We ran derived from the RPA on the volume (on PBEsol's orbitals) on orthorhombic Ba₄InNbO₈ (Cmmm, orthorhombic) and found that its density calculated in the random-phase approximation is 6.36 g/cm3.

We ran derived from the RPA on the volume (on PBEsol's orbitals) on tetragonal Cs₃Cd₂F₇ (I4/mmm, tetragonal) and found that its density calculated in the random-phase approximation is 5.31 g/cm3.

We ran derived from the RPA on the volume (on PBEsol's orbitals) on hexagonal SrHgCdF₆ (P6̄, hexagonal) and found that its density calculated in the random-phase approximation is 7.35 g/cm3.